Computed values

crystal	system	functional	remark	result
amorphous multicomponent oxide with In, Ga and Zn cations in a mole ratio of 10:1:1	O atom (bonded to 3 In and 1 Zn; 3.22 Å from the defect) at an O vacancy (charge +2; the missing O was bonded to 2 In and 1 Zn; nearest metals In at 2.1 Å, Zn at 2.2 Å, In at 2.6 Å, In at 3.3 Å and In at 3.4 Å)	DFT (r2SCAN)	not checked against measurements; a learned potential made the glass; without the cell's charged background, about 0.2 eV higher per unit of positive charge; with the core hole its sign may differ	ΔEB(O 1s, initial state) with respect to the pristine-film O average -0.28 eV; initial-state O 1s core-level binding energy shift relative to the same atom in the defect-free structure 0.28 eV
HfO2:Ba (Pca2₁, 3.12% cation-site substitution, 1.56% of O sites vacant for charge balance)	(001)-oriented film, ε = +1% (biaxial), one Hf31BaO63 special quasirandom structure, monodomain, x1 along the long cell axis, x3 along P referenced to fluorite	DFT (r2SCAN)	not checked against measurements	elastic stiffness C11 293 GPa; elastic stiffness C22 365 GPa; elastic stiffness C33 366 GPa; elastic stiffness C23 112 GPa; elastic stiffness C13 79 GPa; elastic stiffness C12 97 GPa